At the r2SCAN+rVV10 level, polar orthorhombic (Pca21) Hf0.5Zr0.5O2 with S on 3.12% of the anion sites (0 GPa, one Hf16Zr16O62S2 quasirandom supercell, spatially uniform +P to −P switching, tetragonal pathway) (remark: the tetragonal structure is distorted) shows a mean anion shift relative to the cation sublattice of 0.652 Å and an effective charge of an anion over its travel of -1.95 e.

At the r2SCAN+rVV10 level, Ge-doped polar orthorhombic Hf0.25Zr0.75O2 (Pca2₁) with Ge on 6.25% of cation sites (zero stress, single Zr23Hf7Ge2O64 SQS, homogeneous polarization switching via Pbcm, O ions crossing the cation planes) shows a mean anion shift relative to the cation sublattice of 0.795 Å and an effective charge of an anion over its travel of -2.04 e.

According to r2SCAN+rVV10, polar orthorhombic (Pca21) HfO2 with Fe on 18.8% of the cation sites and compensating vacancies on 4.69% of the O sites (stress-free, one quasi-random Hf26Fe6O61 cell, uniform polarization reversal with oxygen crossing the cation planes, through Pbcm) (remark: an electronic state is unsure) has a mean anion shift relative to the cation sublattice of 0.785 Å and an effective charge of an anion over its travel of -2.03 e.

According to r2SCAN+rVV10, lanthanum-doped wurtzite GaN (16.7% of cation sites) ((0001) film, +2% biaxial strain, Ga40La8N48 SQS cell, homogeneous polarization switching via the h-BN-like structure) has a mean anion shift relative to the cation sublattice of 1.198 Å and an effective charge of an anion over its travel of -3.05 e.

At the r2SCAN+rVV10 level, polar o-HfO2 co-doped on the cation sublattice with Al (12.5%) and Nb (12.5%) (zero stress, single Hf24Al4Nb4O64 SQS, homogeneous polarization switching via Pbcm, O ions crossing the cation planes) shows a mean anion shift relative to the cation sublattice of 0.844 Å and an effective charge of an anion over its travel of -2.02 e.

At the r2SCAN+rVV10 level, polar orthorhombic Hf0.5Zr0.5O2 (space group Pca2_1) with 3.12% of the cations replaced by Ga and 1.56% of the anions replaced by F (zero stress, single Zr16Hf15GaO63F SQS, homogeneous polarization switching via Pbcm, O ions crossing the cation planes) shows a mean anion shift relative to the cation sublattice of 0.718 Å and an effective charge of an anion over its travel of -2.00 e.

At the r2SCAN+rVV10 level, Hf0.5Zr0.5O2 (polar orthorhombic Pca2₁) doped with La on 6.25% of the cation sublattice and charge-balanced by vacancies on 1.56% of O sites ((001) film with εxx = εyy = 0% in the film plane, one Hf15Zr15La2O63 SQS supercell, homogeneous reversal, former spacer layers carrying the polarization afterwards and former polar layers acting as spacers) shows a mean anion shift relative to the cation sublattice of 0.507 Å and an effective charge of an anion over its travel of -1.96 e.

At the r2SCAN+rVV10 level, Hf0.5Zr0.5O2 (polar orthorhombic Pca2₁) doped with Mn on 3.12% of the cation sublattice and charge-balanced by vacancies on 1.56% of O sites (0 GPa, one Zr16Hf15MnO63 quasirandom supercell, spatially uniform +P to −P switching, tetragonal pathway) shows a mean anion shift relative to the cation sublattice of 0.541 Å and an effective charge of an anion over its travel of -1.96 e.

At the r2SCAN+rVV10 level, Hf0.5Zr0.5O2 (polar orthorhombic Pca2₁) doped with Sc on 6.25% of the cation sublattice and charge-balanced by vacancies on 1.56% of O sites ((001) film, 0% biaxial strain, Hf15Zr15Sc2O63 SQS cell, homogeneous polarization switching via the tetragonal phase) shows a mean anion shift relative to the cation sublattice of 0.543 Å and an effective charge of an anion over its travel of -1.96 e.

At the r2SCAN+rVV10 level, polar orthorhombic (Pca21) Hf0.5Zr0.5O2 with La on 6.25% of the cation sites, Al on 6.25% of the cation sites and compensating vacancies on 3.12% of the O sites (stress-free, one quasi-random Hf14Zr14La2Al2O62 cell, uniform polarization reversal with the polar and spacer layers swapping roles) (remark: the polar phase is strongly distorted; includes an atom's hop to another site) shows a mean anion shift relative to the cation sublattice of 0.453 Å and an effective charge of an anion over its travel of -1.97 e.

At the r2SCAN+rVV10 level, HfO2 (polar orthorhombic Pca2₁) doped with Sc on 6.25% of the cation sublattice and charge-balanced by vacancies on 1.56% of O sites (0 GPa, one Hf30Sc2O63 quasirandom supercell, spatially uniform +P to −P switching, tetragonal pathway) shows a mean anion shift relative to the cation sublattice of 0.543 Å and an effective charge of an anion over its travel of -1.95 e.

At the r2SCAN+rVV10 level, polar orthorhombic (Pca2_1) ZrO2, Nb on 12.5% of cation sites, compensating cation vacancies on 3.12% of cation sites (mechanically free, single SQS configuration Zr27Nb4O64, uniform polarization flip, spacer layers turn polar and polar layers turn into spacers) shows a mean anion shift relative to the cation sublattice of 0.595 Å and an effective charge of an anion over its travel of -1.97 e.

At the r2SCAN+rVV10 level, Hf0.5Zr0.5O2 (polar orthorhombic Pca2₁) doped with Pb on 6.25% of the cation sublattice and charge-balanced by vacancies on 3.12% of O sites (zero stress, single Hf15Zr15Pb2O62 SQS, homogeneous polarization switching via Pbcm, O ions crossing the cation planes) shows a mean anion shift relative to the cation sublattice of 0.664 Å and an effective charge of an anion over its travel of -2.09 e.

At the r2SCAN+rVV10 level, polar orthorhombic (Pca21) ZrO2 with Y on 6.25% of the cation sites and Nb on 6.25% of the cation sites ((001) film at 0% biaxial strain, one quasi-random Zr28Y2Nb2O64 cell, uniform polarization reversal with the polar and spacer layers swapping roles) shows a mean anion shift relative to the cation sublattice of 0.570 Å and an effective charge of an anion over its travel of -1.98 e.

At the r2SCAN+rVV10 level, HfO2 (polar orthorhombic Pca2₁) doped with Sr on 3.12% of the cation sublattice and charge-balanced by vacancies on 1.56% of O sites ((111) epitaxial film, biaxial strain of +1%, alloy modelled by one Hf31SrO63 SQS, spatially uniform switching by oxygen transit through the metal planes, via Pbcm) shows a mean anion shift relative to the cation sublattice of 0.708 Å and an effective charge of an anion over its travel of -2.04 e.

At the r2SCAN+rVV10 level, polar o-HfO2 co-doped on the cation sublattice with Y (12.5%) and Ta (12.5%) (zero stress, single Hf24Y4Ta4O64 SQS, homogeneous polarization switching via Pbcm, O ions crossing the cation planes) shows a mean anion shift relative to the cation sublattice of 0.699 Å and an effective charge of an anion over its travel of -2.03 e.

According to r2SCAN+rVV10, HfO2 (polar orthorhombic Pca2₁) doped with Mg on 3.12% of the cation sublattice and charge-balanced by vacancies on 1.56% of O sites ((111) film with εxx = εyy = +2% in the film plane, one Hf31MgO63 SQS supercell, homogeneous reversal, former spacer layers carrying the polarization afterwards and former polar layers acting as spacers) has a mean anion shift relative to the cation sublattice of 0.507 Å and an effective charge of an anion over its travel of -1.94 e.

According to r2SCAN+rVV10, Hf0.5Zr0.5O2 (polar orthorhombic Pca2₁) doped with Gd on 6.25% of the cation sublattice and charge-balanced by vacancies on 1.56% of O sites ((111) film, -2% biaxial strain, Hf15Zr15Gd2O63 SQS cell, homogeneous polarization switching via the tetragonal phase) has a mean anion shift relative to the cation sublattice of 0.555 Å and an effective charge of an anion over its travel of -1.96 e.

At the r2SCAN+rVV10 level, wurtzite ZnO with In on 4.17% of the cation sites and compensating vacancies on 2.08% of the cation sites (stress-free, one quasi-random Zn45In2O48 cell, uniform polarization reversal through the layered hexagonal structure) shows a mean anion shift relative to the cation sublattice of 1.209 Å and an effective charge of an anion over its travel of -2.00 e.

According to r2SCAN+rVV10, polar orthorhombic (Pca21) ZrO2 with Ta on 12.5% of the cation sites and N on 6.25% of the anion sites (stress-free, one quasi-random Zr28Ta4O60N4 cell, uniform polarization reversal with oxygen crossing the cation planes, through Pbcm) has a mean anion shift relative to the cation sublattice of 0.685 Å and an effective charge of an anion over its travel of -2.01 e.

At the r2SCAN+rVV10 level, polar orthorhombic (Pca21) Hf0.5Zr0.5O2 with Al on 12.5% of the cation sites and F on 6.25% of the anion sites (stress-free, one quasi-random Hf14Zr14Al4O60F4 cell, uniform polarization reversal with oxygen crossing the cation planes, through Pbcm) (remark: a more distorted form of the stress-free polar phase is lower) shows a mean anion shift relative to the cation sublattice of 0.877 Å and an effective charge of an anion over its travel of -1.91 e.

At the r2SCAN+rVV10 level, lutetium-doped wurtzite AlN (16.7% of cation sites) ((0001) film, -2% biaxial strain, Al40Lu8N48 SQS cell, homogeneous polarization switching via the h-BN-like structure) shows a mean anion shift relative to the cation sublattice of 1.240 Å and an effective charge of an anion over its travel of -2.93 e.

According to r2SCAN+rVV10, Hf0.5Zr0.5O2 (polar orthorhombic Pca2₁) doped with Al on 6.25% of the cation sublattice and charge-balanced by vacancies on 1.56% of O sites ((001) epitaxial film, biaxial strain of -3%, alloy modelled by one Hf15Zr15Al2O63 SQS, spatially uniform switching by oxygen transit through the metal planes, via Pbcm) has a mean anion shift relative to the cation sublattice of 0.732 Å and an effective charge of an anion over its travel of -1.94 e.

According to r2SCAN+rVV10, HfO2 (Pca2₁) (stress-free, uniform polarization reversal with oxygen crossing the cation planes, through Pbcm) has a mean anion shift relative to the cation sublattice of 0.689 Å and an effective charge of an anion over its travel of -2.04 e.

At the r2SCAN+rVV10 level, ZrO2 (polar orthorhombic Pca2₁) doped with Ca on 6.25% of the cation sublattice and charge-balanced by vacancies on 3.12% of O sites (zero stress, single Zr30Ca2O62 SQS, homogeneous polarization switching via Pbcm, O ions crossing the cation planes) (remark: the polar phase is strongly distorted) shows a mean anion shift relative to the cation sublattice of 0.862 Å and an effective charge of an anion over its travel of -1.97 e.

At the r2SCAN+rVV10 level, beryllium-doped wurtzite ZnO (33.3% of cation sites) (fully relaxed, one Zn32Be16O48 SQS, uniform switching through the layered hexagonal (P6_3/mmc) structure) shows a mean anion shift relative to the cation sublattice of 1.187 Å and an effective charge of an anion over its travel of -1.99 e.

According to r2SCAN+rVV10, HfO2 (polar orthorhombic Pca2₁) doped with Ba on 3.12% of the cation sublattice and charge-balanced by vacancies on 1.56% of O sites ((001) epitaxial film, biaxial strain of -3%, alloy modelled by one Hf31BaO63 SQS, spatially uniform switching by oxygen transit through the metal planes, via Pbcm) has a mean anion shift relative to the cation sublattice of 0.647 Å and an effective charge of an anion over its travel of -1.97 e.

At the r2SCAN+rVV10 level, indium-doped wurtzite AlN (16.7% of cation sites) ((0001) film, -3% biaxial strain, Al40In8N48 SQS cell, homogeneous polarization switching via the h-BN-like structure) shows a mean anion shift relative to the cation sublattice of 1.328 Å and an effective charge of an anion over its travel of -2.90 e.

At the r2SCAN+rVV10 level, polar orthorhombic (Pca21) HfO2 with Ti on 6.25% of the cation sites ((111) film at -3% biaxial strain, one quasi-random Hf30Ti2O64 cell, uniform polarization reversal through the tetragonal structure) shows a mean anion shift relative to the cation sublattice of 0.607 Å and an effective charge of an anion over its travel of -1.97 e.

According to r2SCAN+rVV10, Ti-doped polar orthorhombic Hf0.5Zr0.5O2 (Pca2₁) with Ti on 6.25% of cation sites ((001) epitaxial film, biaxial strain of 0%, alloy modelled by one Hf15Zr15Ti2O64 SQS, spatially uniform switching by oxygen transit through the metal planes, via Pbcm) has a mean anion shift relative to the cation sublattice of 0.698 Å and an effective charge of an anion over its travel of -2.03 e.

At the r2SCAN+rVV10 level, Ce-doped polar orthorhombic Hf0.5Zr0.5O2 (Pca2₁) with Ce on 3.12% of cation sites (zero stress, single Zr16Hf15CeO64 SQS, homogeneous polarization switching via Pbcm, O ions crossing the cation planes) shows a mean anion shift relative to the cation sublattice of 0.701 Å and an effective charge of an anion over its travel of -2.04 e.

At the r2SCAN+rVV10 level, polar orthorhombic (Pca21) Hf0.5Zr0.5O2 with B on 12.5% of the cation sites and compensating vacancies on 3.12% of the O sites (stress-free, one quasi-random Hf14Zr14B4O62 cell, uniform polarization reversal with oxygen crossing the cation planes, through Pbcm) shows a mean anion shift relative to the cation sublattice of 0.846 Å and an effective charge of an anion over its travel of -2.01 e.